Simulation summary

Crystal & Symmetry & Method & HSE06-calculated strength of the thermoelastic relaxation at 300 K [parts per thousand] \\
\hline
Al$_{2}$GeTe & I$\bar{4}$2d & derived from first-order quasi-harmonic phonons in HSE06 (with r2SCAN's k-mesh correction) & 3.70 \\
Ca2AgTaO6 & P21/m & derived from first-order quasi-harmonic phonons in HSE06 (with r2SCAN's k-mesh correction) & 6.44 \\